{"compound": "HfZr₂TiN", "space_group": "P4/mmm", "method": "r2SCAN", "volume [Å³ per atom]": 18.1}
{"compound": "Mg₂MnGaN₄", "space_group": "Pmn2₁", "method": "r2SCAN", "volume [Å³ per atom]": 11.7}
{"compound": "Ba₃As", "space_group": "R3̄m", "method": "r2SCAN+rVV10", "volume [Å³ per atom]": 56.1}
{"compound": "LaAgTe₂", "space_group": "Amm2", "method": "r2SCAN+rVV10", "volume [Å³ per atom]": 32.0}